Simulation summary

- Hf4CuZn3 (P4/mmm), neutral Zn vacancy (site 2 of 2), 32-atom cell: HSE06 density of states within about 0.4 eV of the Fermi level 0.603 states/eV per atom
- cubic Ag₅Y (F4̄3m, #216), Pt_Ag (6-fold site), substitution level 1/20: r2SCAN density of states within about 0.4 eV of the Fermi level 0.460 states/eV per atom
- Ti2GaN (P63/mmc), Bi substituting for Ga, 1 in 8: PBEsol density of states within about 0.4 eV of the Fermi level 0.467 states/eV per atom
- tetragonal Al₂Ru₄TaTi (P4/mmm, #123), neutral V_Ti, 32 atoms/cell: LDA density of states within about 0.4 eV of the Fermi level 0.665 states/eV per atom
- Ta4InC2P (P-6m2), Nb substituting for Ta (site 1 of 2), 1 in 16: PBEsol density of states within about 0.4 eV of the Fermi level 0.365 states/eV per atom
- Sc6Al2N (Fm-3m): PBEsol density of states within about 0.4 eV of the Fermi level 0.806 states/eV per atom
- Hf2VZn (P4/mmm), neutral Zn-on-V antisite, 32-atom cell: PBEsol (remark: doubtful) density of states within about 0.4 eV of the Fermi level 1.206 states/eV per atom, spin polarisation near the Fermi level -1.97 %, net spin moment of the cell 1.747 μB, largest spin moment on one atom 0.911 μB
- hexagonal Ga₂Au₃Ba (P6/mmm, #191), neutral V_Au, 36 atoms/cell: r2SCAN density of states within about 0.4 eV of the Fermi level 0.435 states/eV per atom
- tetragonal Pt₂LuSi₂ (P4/nmm, #129): HSE06 density of states within about 0.4 eV of the Fermi level 0.380 states/eV per atom
- orthorhombic Ni₃PtCoFe₃ (Fmmm, #69), neutral V_Fe (next to 2 Co, 2 Fe, 6 Ni and 2 Pt), 32 atoms/cell: HSE06 density of states within about 0.4 eV of the Fermi level 0.244 states/eV per atom, spin polarisation near the Fermi level -25.58 %, net spin moment of the cell 53.45 μB, largest spin moment on one atom 3.413 μB
- famatinite-type Cu₃AsSe₄, Ni_Cu (site 2 of 2), substitution level 1/12: PBEsol density of states within about 0.4 eV of the Fermi level 0.437 states/eV per atom
- monoclinic Cu₄BaP₂ (C2/m, #12): PBEsol density of states within about 0.4 eV of the Fermi level 0.361 states/eV per atom